DFT results

When ZrAl2Ge (I4/mmm) is calculated with RPA on RPBE's orbitals, for r2SCAN's lowest face, the RPA surface energy is 1.24 J/m^2.
When a (11-22)-oriented surface of LaFeTeO6 (P312) is calculated with r2SCAN, the γ_surf is 1.10 J/m^2.
We ran PBEsol on ErCuGe (P63mc) and found that its bulk modulus is 105 GPa.
We ran r2SCAN on ZnBe3Te4 (P-43m) and found that its r2SCAN electronic dielectric constant is 7.13.
We ran r2SCAN on V4S9Br4 (P4/nmm) and found that its atomic volume is 26.1 Å³ per atom.
When CaHfN2 (R-3m) is calculated with HSE06, the calculated smallest direct gap is 2.34 eV.
We ran r2SCAN+rVV10 on caesium hexachlorogermanate (Fm-3m) and found that its bulk modulus is 16 GPa.
When FeRe2O8 (C2/m) is calculated with r2SCANh, the atomic volume is 16.3 Å³ per atom.
We ran r2SCAN on a (111)-oriented surface of Zr6Ru7Al16 (Fm-3m) and found that its γ_surf is 1.95 J/m^2.
When Sc3Sb2Se (C2/m) is calculated with r2SCAN, the net spin moment is 0.00 μB per atom.
When Y3HgTe2 (P-3m1) is calculated with r2SCAN+rVV10, the net spin moment is 0.00 μB per atom.
We ran r2SCAN on HfZrC2 (P4/mmm) (remark: 100% if the elements aren't told apart) and found that its Wulff area ratio A_{hkl}/A_total for the dominant form is 67 %.